Calculated properties

According to r2SCAN meta-GGA, the (100) surface of Mo₅Ag (P2/m, #10) (thickness t = 5.3 Å) has a surface energy of 2.65 J/m².
At the MACE-MPA-0 (machine-learned potential) level, NiZrGeAs (P4/nmm, #129) (remark: without LO-TO splitting) shows a highest zone-center phonon of 247 cm⁻¹.
At the HSE06 hybrid DFT level, IrNiCuAl (F-43m, #216) shows a theoretical band gap of 0.00 eV.
According to r2SCAN+rVV10+SOC, Sr on the Ba site (SrBa) in Ba₂AuGa₃Al₄ (P-4m2, #115) (1 in every 8 substituted) (remark: doubtful: it includes the strain energy of another functional's geometry) has a substitution energy of 0.02 eV.
At the PBEsol+SOC level, UMoN₄ (P4/mmm, #123) shows a volume of 10.7 Å³ per atom.
According to PET-OMat-S+D3(BJ) (machine-learned potential), a neutral Al vacancy (site 2 of 2) in Ga4Al2PAs5 (Pm) (24-atom cell, from the pure elements) has a formation energy of 3.47 eV.
According to HSE06 hybrid DFT, the (100) surface of Pb₃Sn₂SeTe₄ (I4/mmm, #139) (thickness t = 4.5 Å) has a theoretical band gap of 1.58 eV.
At the r2SCAN meta-GGA level, the (110) surface of Ru₂CoCuAl₂ (P4/mmm, #123) (thickness t = 8.2 Å) shows a mean distance to the nearest neighbour of 2.483 Å, a distance between the film's outermost nuclei of 6.448 Å and a shortest distance between two atoms of 2.433 Å.
According to HSE06 hybrid DFT, tetragonal nickel rhodite has a largest spin moment on one atom of 1.710 μB.
At the r2SCAN meta-GGA level, a neutral N vacancy (site 2 of 8) in HfTa2Nb5N8 (P1) (32-atom cell, from the pure elements) shows a formation energy of 3.02 eV.
According to HSE06 hybrid DFT, a neutral C-on-S antisite defect (CS) (next to 6 Sc) in YSc₃C₂S₂ (P3m1, #156) (32-atom supercell, elemental reference states) (remark: doubtful: it includes the strain energy of another functional's geometry) has a formation energy of 7.06 eV.
According to DD-RSH-CAM, Cd₂Zn₃S₃Se₂ (Cm, #8) has a theoretical widest gap near the Fermi level of 1.971 eV and a theoretical gap between filled and empty levels of 1.971 eV.
At the DFT (PBEsol) level, Mg on the Li site (Mg_Li) in β-LiVPO₅ (1 in every 4 substituted) shows a net spin moment of the cell of 5.001 μB and a largest spin moment on one atom of 1.229 μB.
According to DFT-LDA, a neutral Hf-on-Zn antisite defect (HfZn) (site 3 of 3) in Hf₆CuZn₅ (C2/m, #12) (24 atoms per supercell) has a density of states within about 0.4 eV of the Fermi level of 0.925 states/eV per atom.
At the HISS level, Mg₃Ga (Pm-3m, #221) shows a theoretical band gap of 0.00 eV.
At the r2SCAN+SOC level, the (111) surface of Rh₃Ga (Pm-3m, #221) (thickness t = 6.6 Å) shows a surface energy of 1.61 J/m².
At the r2SCAN+SOC level, Pt on the vanadium site (Pt_V) in L12 VCo₃ (1 in every 8 substituted) shows a density of states within about 0.4 eV of the Fermi level of 1.030 states/eV per atom.
At the PET-OMat-S (machine-learned potential) level, the neutral H interstitial (Hᵢ) in TaW₂B₄ (Immm, #71) (35-atom supercell, elemental reference states) shows a formation energy of 1.66 eV.
According to DFT (PBEsol), the (001) surface of PdAuCu3 (C2/c) (6.5 Å film) has a surface energy of 1.46 J/m².
At the HSE06 hybrid DFT level, a neutral In vacancy in AgIn2 (Fm-3m) (24-atom cell, In-rich) (remark: doubtful: it includes the strain energy of another functional's geometry) shows a formation energy of 1.00 eV.
At the DFT (PBEsol) level, the (100) surface of K₂SbBr₅ (C2, #5) (thickness t = 11.8 Å) shows an electron affinity of 3.75 eV.
At the N12 level, the (010) surface of SnPtS₂Te₂ (Imm2, #44) (thickness t = 7.8 Å) (remark: doubtful: it includes the strain energy of another functional's geometry) shows a surface energy of 0.24 J/m².
According to HSE06 hybrid DFT, a neutral O interstitial in Y3Sc2In2N7 (Imm2) (28-atom cell, from the pure elements) (remark: doubtful: it includes the strain energy of another functional's geometry) has a formation energy of 0.00 eV.
According to DFT (PBEsol), the (110) surface of Y₃Cu₄Zn₂ (C2/m, #12) (thickness t = 11.6 Å) has a surface energy of 1.40 J/m².